Calculated properties

| Formula | Space group | Case | Method | Remark | Result |
|---|---|---|---|---|---|
| amorphous ternary oxide containing gallium and zinc in a mole ratio of 2 to 1 | - | O atom (neighbours Ga at 1.86 Å (which has 4 O), Zn at 1.95 Å (3 O), Zn at 2.10 Å (4 O), Zn at 2.13 Å (4 O); 2.48 Å from the defect) at an O vacancy holding one H (charge +1; as H on metal; the missing O was bonded to 2 Ga and 1 Zn; nearest metals Zn at 1.9 Å, Ga at 2.0 Å, Ga at 2.5 Å, Ga at 3.1 Å and Ga at 3.2 Å) | LAK ΔSCF on r2SCAN geometries | not checked against measurements; a learned potential made the glass; without the cell's charged background, about 0.2 eV higher per unit of positive charge | core-level O 1s binding-energy shift (relative to its element's mean in the defect-free film) 0.54 eV |
| gas-phase ligand exchange Hf(N(CH3)2)4 + AlH(CH3)2 → HfH(N(CH3)2)3 + Al(N(CH3)2)(CH3)2 | - | - | collision-limit rate theory on ωB97M-V//ωB97X-D3(BJ) | not checked against measurements; no saddle was found, and the real rate may be far lower; the pair may be trapped as a complex | log10 of an upper bound on the rate constant in cm³ molecule⁻¹ s⁻¹ (100 °C, high-pressure limit) -9.9; log10 of an upper bound on the rate constant in cm³ molecule⁻¹ s⁻¹ (200 °C, high-pressure limit) -9.9; log10 of an upper bound on the rate constant in cm³ molecule⁻¹ s⁻¹ (300 °C, high-pressure limit) -9.8; log10 of an upper bound on the rate constant in cm³ molecule⁻¹ s⁻¹ (400 °C, high-pressure limit) -9.8 |
| reaction Al(CH3)3* → Al(CH3)2* + CH3* on Rh(211) precovered with 1.7 hfac per nm² | - | 1.78 nm² cell, hfac: hexafluoroacetylacetonate | rev-vdW-DF2 | this method missed its lab check on clean surfaces' barriers; the layer rearranges into a higher form than its reference, and a lower one may exist; an adsorbed state may be short-lived; it may split as it lands; the layer has a lower arrangement that the search missed; the search may have missed a lower arrangement of the layer | activation barrier from the adsorbed reactant 0.50 eV |
| trigonal diniobium nitride | P-31m | antimony diffusing by the vacancy mechanism, on Nb's site, paired with a vacancy of Nb | PBEsol on r2SCAN geometries | not checked against measurements; activation energies built on it missed their lab check | migration barrier (within the (001) plane) 4.02 eV; upper bound on the migration barrier (in all three dimensions) 4.35 eV; top of the highest hop in which the guest moves (above the lowest guest-vacancy pair) 4.15 eV |
| breaking of the Si-H bond of SiH<sub>3</sub>-H by HF<sub>2</sub>⁻ ions accompanied by NH<sub>4</sub>⁺ in aqueous solution | - | 3 further explicit waters, etchant at 1 mol/L, its parts already together, associative path | DLPNO-CCSD(T)/CBS//B3LYP-D4 plus ωB97M-V/SMD solvation | this method missed its lab check | Gibbs energy of the reactant complex relative to the separated reactants (25 °C) 25.3 kJ/mol; Gibbs energy of the first transition state relative to the separated reactants (Si-F forms and 2 H transfers, 25 °C) 80.4 kJ/mol; Gibbs energy of the intermediate relative to the separated reactants (adduct, 25 °C) 70.4 kJ/mol; Gibbs energy of the second transition state relative to the separated reactants (Si-H breaks and H transfer, 25 °C) 78.5 kJ/mol; Gibbs energy of the product complex relative to the separated reactants (25 °C) -57.5 kJ/mol |
| otherwise H-terminated Ge(001)-2×1 | - | band of the symmetric B-H stretch of BH2 bonded to two Ge (one mode per cell) at the reacting site after the step B2H6(g) → BH3* + BH3(g) (at the two atoms of one dimer (bare Ge and bare Ge)), 2.6 nm² cell | r2SCAN+rVV10 | the product may have lower forms | mean length of the stretching bonds 1.196 Å; Cartesian force constant between the bond's two atoms (along the bond) 21.5 eV/Å² |
| amorphous In-Ga-Zn oxide (In:Ga:Zn = 4:1:1) | - | O atom (bonded to 3 In and 1 Zn; 3.49 Å from the defect) at an O vacancy (charge +2; the missing O was bonded to 2 In and 1 Zn; nearest metals In at 2.3 Å, Zn at 2.4 Å, In at 2.6 Å, Zn at 2.9 Å and In at 3.1 Å) | r²SCAN | such values missed their lab check; a learned potential made the glass | quadrupole coupling C_Q of ¹⁷O -0.88 MHz; field-gradient asymmetry η 0.80 |
| monoclinic zirconia | - | substitutional tellurium on the oxygen site, charge -1, spin 1/2, on the O site with 3 Zr at a mean 2.09 Å, about C1 symmetry, nucleus: Zr with 7 O at 2.06 to 2.26 Å, 3.22 Å from the atom with the most spin | r2SCAN on HSE06 geometries | hardly checked against measurements for such a metal; much of the isotropic part may be the PAW potential's error; the isotropic part is numerically unsure by about 3 MHz; the orbital term is left out, and may be large; the isotropic part lacks core polarization; in a test radical the isotropic part was over 25% off the all-electron value | isotropic ⁹¹Zr hyperfine coupling a 8.45 MHz |
| gaseous SiHFI2 | - | name: fluorodiiodosilane | G0W0@ωB97X-D3(BJ)//ωB97X-D3(BJ) | - | binding energy of occupied level 1 (counted from the highest, with levels of like energy grouped) 10.0 eV; binding energy of occupied level 2 (counted from the highest, with levels of like energy grouped) 10.5 eV; binding energy of occupied level 3 (counted from the highest, with levels of like energy grouped) 10.9 eV; binding energy of occupied level 4 (counted from the highest, with levels of like energy grouped) 12.1 eV; binding energy of occupied level 5 (counted from the highest, with levels of like energy grouped) 12.9 eV; binding energy of occupied level 6 (counted from the highest, with levels of like energy grouped) 15.8 eV |
| CH<sub>4</sub>* → CH<sub>3</sub>* + H* on Mo(321) precovered with 7.2 × 10¹⁴ CH<sub>3</sub> cm⁻² | - | 1.11 nm² cell | harmonic transition-state theory on optB88-vdW//rev-vdW-DF2 | the same calculation in rev-vdW-DF2 missed its lab check on clean surfaces' barriers; the search may have missed a lower arrangement of the layer | log10 of the forward rate constant in s⁻¹ (200 °C) -0.8; log10 of the forward rate constant in s⁻¹ (300 °C) 1.1; log10 of the forward rate constant in s⁻¹ (400 °C) 2.5; log10 of the backward rate constant in s⁻¹ (300 °C, per site at unit coverages) 0.7; log10 of the reaction probability per collision from the gas (300 °C, if the layer doesn't block it) -9.6 |
| zinc-blende SiGe | F-43m | Nb on Si's site, an ordered alloy, charge -1, spin 1, about Td symmetry, nucleus: Si with 4 Ge at 2.38 to 2.40 Å, 3.96 Å from the atom with the most spin, mean of 12 alike | DD-PBE0 on HSE06 geometries | - | net spin on the atom (in its Voronoi cell) 0.016 electrons |
| SiBCN (amorphous, 8 at% H, model formula Si<sub>28</sub>B<sub>24</sub>N<sub>54</sub>C<sub>8</sub>H<sub>10</sub>) | - | reaction B-C + HBr → B-Br + H-C of one molecule with one B-C bond, at one 1.55 Å bond picked as typical, with the attacked B bonded to 2 N and 1 C, and the leaving C to 2 B and 2 Si at angles of 99°, 111° and 118° to the bond | r2SCAN+rVV10 | this method missed its lab check on reaction energies; the glass is a bond-switching model; this glass's gap and easiest reactions may be those of defects; the molecule splits at another bond first | free energy of reaction (each gas at 1 bar, 25 °C) 1.45 eV; free energy of reaction (each gas at 1 bar, 400 °C) 2.06 eV; free energy of reaction (each gas at 1 bar, 900 °C) 2.85 eV |
| acetylacetone (enol) adsorbed on fluorinated anatase TiO2(001), with 4.7 terminal F per nm² | - | coverage 0.78 per nm², intact | r2SCAN+rVV10 | not checked against measurements; the real surface's reconstruction is left out | adsorption energy (negative if bound) -1.37 eV |
| gallium arsenide | - | gallium-arsenic pair (Ga<sub>As</sub>–As<sub>Ga</sub>), charge +1, spin 1/2, about Cs symmetry | r2SCAN on HSE06 geometries | probably depends on the cell's size; sensitive to the k-mesh | net spin on all the As atoms 0.47 electrons; net spin on all the Ga atoms 0.53 electrons |
| short-circuited W(110)/Hf<sub>0.5</sub>Zr<sub>0.5</sub>O<sub>2</sub>(001)/W(110) capacitor with a polar Pca2_1 film | - | 8 cation planes thick, ordered alloy, bcc W strained to fit the film, abrupt single-domain model, polarization counted from cubic fluorite, with Mo in place of all the outermost cations and 1 O added for each outermost cation at its top interface, polarized toward the top interface, at the interface that the polarization points away from | r2SCAN+rVV10 | not checked against measurements | distance from the film's outermost cations to the electrode's first plane 2.81 Å; buckling of the electrode's first plane 0.25 Å; Bader charge of the nearer half of the electrode 3.34 e/nm²; mean Bader charge of the film's outermost O -1.25 e; greatest height of the film's O beyond its outermost cations 1.49 Å |
| α-Al<sub>2</sub>O<sub>3</sub>(0001) surface without adsorbates | - | band of the symmetric N-C stretch of CH3 bonded to N (the lower in wavenumber of 2 such; one mode per cell) at the reacting site after the step SiMe2(NMe2)2 → SiMe2(NMe2)* + NMe2*, 1.4 nm² cell | r2SCAN+rVV10 | other bonds also changed, which the equation doesn't show; the product may have lower forms | mean length of the stretching bonds 1.492 Å; Cartesian force constant between the bond's two atoms (along the bond) 16.2 eV/Å²; share of the named motion in the band 79 % |